crystal & case & functional & remark & maximum cross-section σ$_{max}$ of the 1st of 3 O K-edge absorption peaks [Mb] & cross section at the 2nd of 3 maxima in the O K-edge NEXAFS [Mb] & O K-edge XANES peak cross-section (peak 3 of 3) [Mb] \\
\hline
amorphous InGaZnO$_{4}$ with a low mass density of 4.75 g cm⁻³ & O atom (neighbours Ga at 1.94 Å (which has 4 O), Zn at 2.00 Å (4 O), In at 2.17 Å (5 O), In at 2.25 Å (5 O); 1.8 Å from the defect) at an O vacancy (charge +2; the missing O was bonded to 2 In and 1 Ga; nearest metals Ga at 1.7 Å, In at 2.5 Å, In at 2.7 Å, Zn at 3.1 Å and In at 3.4 Å), 1 eV broadening, energy scale calibrated to ZnO's measured peak & LAK with a full core hole on r²SCAN geometries & not checked against measurements; a learned potential made the glass & 1.08 & 0.82 & 0.46 \\